Computed values

formula & symmetry & theory & result \\
\hline
Sr$_2$Sb$_2$O$_2$Se$_3$ & C2/m & r²SCAN & average QTAIM charge of Sr 1.58 e; average QTAIM charge of Sb 1.33 e; average QTAIM charge of O -1.37 e; average QTAIM charge of Se -1.03 e \\
TiMnFeGa & F$\bar{4}$3m & r²SCAN & average QTAIM charge of Ti 1.09 e; average QTAIM charge of Mn -0.09 e; average QTAIM charge of Fe -0.51 e; average QTAIM charge of Ga -0.49 e \\
BaYFeO$_4$ & Pnma & r2SCAN+U & average QTAIM charge of Ba 1.56 e; average QTAIM charge of Y 2.19 e; average QTAIM charge of Fe 1.82 e; average QTAIM charge of O -1.39 e \\
ordered ZnTe$_{0.25}$Se$_{0.75}$ & R3m & r2SCAN+rVV10 & average QTAIM charge of Zn 0.77 e; average QTAIM charge of Te -0.59 e; average QTAIM charge of Se -0.83 e \\
Y$_2$NiAl$_7$ & I4$_1$md & r²SCAN & average QTAIM charge of Y 1.60 e; average QTAIM charge of Ni -3.15 e; average QTAIM charge of Al 0.09 e \\
Hf2InB & R-3m & r²SCAN & average QTAIM charge of Hf 1.55 e; average QTAIM charge of In -0.90 e; average QTAIM charge of B -2.21 e \\
Zr$_2$W$_4$Al$_3$C$_3$ & C2/c & r²SCAN & average QTAIM charge of Zr 1.58 e; average QTAIM charge of W -0.11 e; average QTAIM charge of Al 0.81 e; average QTAIM charge of C -1.72 e \\
Mg14ZnNiO16 & Pmmm & r2SCAN+U & average QTAIM charge of Mg 1.74 e; average QTAIM charge of Zn 1.30 e; average QTAIM charge of Ni 1.24 e; average QTAIM charge of O -1.69 e \\
BaCd2SbAs & P3m1 & r2SCAN+rVV10 & average QTAIM charge of Ba 1.32 e; average QTAIM charge of Cd 0.41 e; average QTAIM charge of Sb -0.98 e; average QTAIM charge of As -1.16 e \\
ordered SrMg$_{1.5}$Zn$_{0.5}$Ge$_2$ & P$\bar{4}$m2 & r²SCAN & average QTAIM charge of Sr 1.37 e; average QTAIM charge of Mg 1.51 e; average QTAIM charge of Zn 0.04 e; average QTAIM charge of Ge -1.83 e \\
L21 ScCu$_2$Ga & - & r²SCAN & average QTAIM charge of Sc 1.50 e; average QTAIM charge of Cu -0.61 e; average QTAIM charge of Ga -0.29 e \\
V7Os & I4/mmm & r²SCAN & average QTAIM charge of V 0.32 e; average QTAIM charge of Os -2.22 e \\
La2MgGa7 & P-4m2 & r²SCAN & average QTAIM charge of La 1.42 e; average QTAIM charge of Mg 1.49 e; average QTAIM charge of Ga -0.62 e \\
Li$_2$ZnW$_2$O$_8$ & P$\bar{1}$ & r²SCAN & average QTAIM charge of Li 0.91 e; average QTAIM charge of Zn 1.45 e; average QTAIM charge of W 3.09 e; average QTAIM charge of O -1.18 e \\
Zr3Mo & Imm2 & r²SCAN & average QTAIM charge of Zr 0.60 e; average QTAIM charge of Mo -1.81 e \\
FrYHgSe$_3$ & Cmcm & r2SCAN+rVV10 & average QTAIM charge of Fr 0.82 e; average QTAIM charge of Y 1.98 e; average QTAIM charge of Hg 0.23 e; average QTAIM charge of Se -1.01 e \\
Pd$_2$In & Pnma & r²SCAN & average QTAIM charge of Pd -0.38 e; average QTAIM charge of In 0.76 e \\
Sr$_2$Pd$_3$SnGe$_4$ & P$\bar{4}$m2 & r²SCAN & average QTAIM charge of Sr 1.40 e; average QTAIM charge of Pd -0.74 e; average QTAIM charge of Sn 0.18 e; average QTAIM charge of Ge -0.19 e \\
Hf$_2$ZrGe & Cmcm & r²SCAN & average QTAIM charge of Hf 0.52 e; average QTAIM charge of Zr 0.95 e; average QTAIM charge of Ge -2.00 e \\
La$_2$MgAg$_3$Sn$_4$ & P$\bar{4}$m2 & r²SCAN & average QTAIM charge of La 1.54 e; average QTAIM charge of Mg 1.52 e; average QTAIM charge of Ag -0.63 e; average QTAIM charge of Sn -0.68 e \\
LiRaCuF$_6$ & P312 & r²SCAN & average QTAIM charge of Li 0.92 e; average QTAIM charge of Ra 1.81 e; average QTAIM charge of Cu 1.75 e; average QTAIM charge of F -0.75 e \\
Zr$_3$SnO$_8$ & P$\bar{4}$3m & r²SCAN & average QTAIM charge of Zr 2.71 e; average QTAIM charge of Sn 2.55 e; average QTAIM charge of O -1.34 e \\
AgSnSbS$_4$ & Imma & r²SCAN & average QTAIM charge of Ag 0.49 e; average QTAIM charge of Sn 1.68 e; average QTAIM charge of Sb 1.30 e; average QTAIM charge of S -0.87 e \\
V$_3$NiIr$_2$Ga$_2$Al & Amm2 & r²SCAN & average QTAIM charge of V 1.09 e; average QTAIM charge of Ni -1.42 e; average QTAIM charge of Ir -1.83 e; average QTAIM charge of Ga 0.04 e; average QTAIM charge of Al 1.74 e \\
SrCaPd$_5$As$_2$ & P4/mmm & r²SCAN & average QTAIM charge of Sr 1.45 e; average QTAIM charge of Ca 1.36 e; average QTAIM charge of Pd -0.45 e; average QTAIM charge of As -0.27 e \\
Sc$_7$Ru$_3$ & C2/m & r²SCAN & average QTAIM charge of Sc 1.26 e; average QTAIM charge of Ru -2.78 e \\
Cs3BaSr2Cl9 & P-3m1 & r2SCAN+rVV10 & average QTAIM charge of Cs 0.90 e; average QTAIM charge of Ba 1.60 e; average QTAIM charge of Sr 1.61 e; average QTAIM charge of Cl -0.83 e \\
PdN$_2$F$_3$ & C2/m & r2SCAN+rVV10 & average QTAIM charge of Pd 1.61 e; average QTAIM charge of N 0.05 e; average QTAIM charge of F -0.57 e \\
AuSn$_2$Te & R3m & r2SCAN+rVV10 & average QTAIM charge of Au -0.85 e; average QTAIM charge of Sn 0.68 e; average QTAIM charge of Te -0.52 e \\
Pd$_5$Ag$_4$Zn & P4/mmm & r²SCAN & average QTAIM charge of Pd -0.20 e; average QTAIM charge of Ag 0.12 e; average QTAIM charge of Zn 0.51 e \\
CaAsSe$_3$ & P1 & r2SCAN+rVV10 & average QTAIM charge of Ca 1.51 e; average QTAIM charge of As 0.49 e; average QTAIM charge of Se -0.67 e \\
Y$_3$RhPt$_2$Zn$_2$In & Amm2 & r²SCAN & average QTAIM charge of Y 1.73 e; average QTAIM charge of Rh -1.30 e; average QTAIM charge of Pt -1.87 e; average QTAIM charge of Zn -0.09 e; average QTAIM charge of In 0.04 e \\